Calculated properties

1. a free-standing (011) film of 10 cation layers cut from polar orthorhombic (Pca21) ZrO2, polar axis c, bare, faces named by its polarization as cut: LDA on r²SCAN+rVV10 geometries (remark: not checked against measurements) bulk energy of the parent phase with respect to monoclinic P21/c bulk 40.1 meV per cation
2. vacuum-separated HfO$_2$ (011) slab containing 5 cation planes and constructed from the nonpolar orthorhombic structure (space group Pbcn), Miller indices referred to a 4.9 × 5.7 × 5.2 Å cell, clean surface: LDA on r²SCAN+rVV10 geometries (remark: not checked against measurements) bulk energy of the parent phase with respect to monoclinic P21/c bulk 184.9 meV per cation